Computed values

With a test of r2SCAN's magnetic order (no splitting calculated), we obtain for NaMoBr4 (I41md, no. 109) a mean altermagnetic splitting in HSE06 of 0.000 eV.
Calculations on RbRuIO6 (Imma, no. 74) with a study of an altermagnet's splitting in HSE06 (with r2SCAN's k-mesh correction) (remark: from a coarse k-mesh) yield a mean altermagnetic splitting in HSE06 of 0.047 eV.
Calculations on Cs2IrOCl5 (Cmcm, no. 63) with a test of r2SCAN+rVV10's magnetic order (no splitting calculated) yield a mean altermagnetic splitting in HSE06 of 0.000 eV.
Calculations on PbCu6O8 (Fm-3m, no. 225) with a test of r2SCAN's magnetic order (no splitting calculated) yield a mean altermagnetic splitting in HSE06 of 0.000 eV.
Calculations on CuMnSeI (I212121, no. 24) with a study of an altermagnet's splitting in HSE06 (with r2SCAN's k-mesh correction) (remark: from a coarse k-mesh) yield a mean altermagnetic splitting in HSE06 of 0.078 eV.
Calculations on MgMnCl4 (Fdd2, no. 43) with a study of an altermagnet's splitting in HSE06 (with r2SCAN+U+rVV10's k-mesh correction) (remark: from a coarse k-mesh) yield a mean altermagnetic splitting in HSE06 of 0.074 eV.
Calculations on MoBr2Cl (Fddd, no. 70) with a study of an altermagnet's splitting in HSE06 (with r2SCAN+U+rVV10's k-mesh correction) yield a mean altermagnetic splitting in HSE06 of 0.032 eV.